Computed values

tetragonal LaB4 [P4/mbm, tetragonal]
functional: optB88-vdW
formation energy: -0.59 eV per atom